DFT results

## ordered Cd0.75Hg0.25Se (#156), gallium substituting for cadmium (site 1 of 3), 1 in 12
PBEsol results
substitutional energy: 0.54 eV

## BiSbSe2I2 (Pmn21), As substituting for Se (next to 1 Bi and 2 Sb), 1 in 8
PET-OMat-S+D3(BJ) (machine-learned potential) results
substitutional energy: 1.12 eV